At the SevenNet-0 (machine-learned potential) level, AgOsSc$_2$ (P4/mmm) (remark: without LO-TO splitting) shows an ω$_{max}$(Γ) of 258 1/cm. According to MACE-MPA-0 (machine-learned potential), MgPbSe$_6$Sn$_4$ (C2/m) (remark: without LO-TO splitting) has an ω$_{max}$(Γ) of 167 1/cm. According to HSE, CdK$_2$ (P6/mmm) (remark: without LO-TO splitting) has an ω$_{max}$(Γ) of 106 1/cm. At the MACE-MPA-0 (machine-learned potential) level, AgAuCe$_2$Si$_2$ (P3m1) (remark: without LO-TO splitting) shows an ω$_{max}$(Γ) of 274 1/cm. At the PET-OMat-S (machine-learned potential) level, HHgLiSe (R$\bar{3}$m) (remark: without LO-TO splitting) shows an ω$_{max}$(Γ) of 1606 1/cm. At the GGA-PBEsol level, CoPt7 (Fm-3m) (remark: without LO-TO splitting) shows an ω$_{max}$(Γ) of 211 1/cm. According to PET-OMat-S (machine-learned potential), AgCo$_4$W$_3$ (P3m1) (remark: without LO-TO splitting) has an ω$_{max}$(Γ) of 254 1/cm. At the GGA-PBEsol level, Al$_4$As$_4$InSb (I$\bar{4}$m2) (remark: without LO-TO splitting) shows an ω$_{max}$(Γ) of 364 1/cm. At the MACE-MPA-0 (machine-learned potential) level, Al$_2$CoRh (Fm$\bar{3}$m) (remark: without LO-TO splitting) shows an ω$_{max}$(Γ) of 330 1/cm. According to GGA-PBEsol, ordered Cs$_{0.5}$Na$_{0.5}$Br (P4/nmm) (remark: without LO-TO splitting) has an ω$_{max}$(Γ) of 203 1/cm. According to EAM (force field), FeNi$_6$Pd$_2$ (C2/m) (remark: without LO-TO splitting) has an ω$_{max}$(Γ) of 262 1/cm. According to GGA-PBEsol, LaScO3 (R-3c) (remark: without LO-TO splitting) has an ω$_{max}$(Γ) of 690 1/cm. At the r²SCAN level, Co$_4$Ni$_3$Pd$_2$Pt (P4mm) (remark: without LO-TO splitting) shows an ω$_{max}$(Γ) of 261 1/cm. At the PET-OMat-S+D3(BJ) (machine-learned potential) level, CuHgLiS$_4$Si (I$\bar{4}$) (remark: without LO-TO splitting) shows an ω$_{max}$(Γ) of 521 1/cm. At the SevenNet-l3i5 (machine-learned potential) level, Cu$_4$Ge$_4$La$_3$ (I$\bar{4}$3m) (remark: without LO-TO splitting) shows an ω$_{max}$(Γ) of 284 1/cm. At the r²SCAN level, C$_6$H$_{11}$I$_3$N$_2$O (P2$_1$/c) (remark: without LO-TO splitting) shows an ω$_{max}$(Γ) of 3645 1/cm. At the PET-OMat-S (machine-learned potential) level, I$_5$In$_4$Tl (R$\bar{3}$m) (remark: without LO-TO splitting) shows an ω$_{max}$(Γ) of 89 1/cm. According to GGA-PBEsol, GeO$_8$Sb$_2$Sr (C2/m) (remark: without LO-TO splitting) has an ω$_{max}$(Γ) of 804 1/cm. At the PET-OMat-S (machine-learned potential) level, Sc5Sb4S (I4/mmm) (remark: without LO-TO splitting) shows an ω$_{max}$(Γ) of 299 1/cm. According to SevenNet-l3i5 (machine-learned potential), Ca$_2$CuF$_8$ (C2/m) (remark: without LO-TO splitting) has an ω$_{max}$(Γ) of 570 1/cm. According to PET-OMat-S (machine-learned potential), Mg$_2$Pb$_3$SSe$_4$ (R3m) (remark: without LO-TO splitting) has an ω$_{max}$(Γ) of 269 1/cm. At the r²SCAN+D3(BJ) level, montroydite (HgO) (Pnma) (+0.75% uniaxial strain along [100]) (remark: without LO-TO splitting) shows an ω$_{max}$(Γ) of 581 1/cm. At the PET-MAD-S 1.6 (machine-learned potential) level, PbZnS2 (P3m1) (remark: without LO-TO splitting) shows an ω$_{max}$(Γ) of 299 1/cm. At the PET-OMAD-S (machine-learned potential) level, Au2GeSe3 (Cc) (remark: without LO-TO splitting) shows an ω$_{max}$(Γ) of 274 1/cm. At the GGA-PBEsol level, LaCdIn5 (P4/mmm) (remark: without LO-TO splitting) shows an ω$_{max}$(Γ) of 156 1/cm. According to GGA-PBEsol, Ag$_2$BeS$_4$Sn (I$\bar{4}$2m) (remark: without LO-TO splitting) has an ω$_{max}$(Γ) of 556 1/cm. According to SevenNet-l3i5 (machine-learned potential), Al$_3$Co$_4$Ta (I4/mmm) (remark: without LO-TO splitting) has an ω$_{max}$(Γ) of 322 1/cm. According to optB88-vdW, rock-salt hafnium carbide (remark: without LO-TO splitting) has an ω$_{max}$(Γ) of 421 1/cm. According to rVV10, C6FI2N3O6 (C2) (remark: without LO-TO splitting) has an ω$_{max}$(Γ) of 1505 1/cm. At the MACE-MPA-0 (machine-learned potential) level, AuCdP (P6$_3$/mmc) (remark: without LO-TO splitting) shows an ω$_{max}$(Γ) of 217 1/cm. At the PET-OMat-S+D3(BJ) (machine-learned potential) level, Zn5In2S8 (I-4m2) (remark: without LO-TO splitting) shows an ω$_{max}$(Γ) of 339 1/cm. According to r²SCAN+D3(BJ), C12H4F4Cl2O2 (P-1) (remark: without LO-TO splitting) has an ω$_{max}$(Γ) of 3203 1/cm.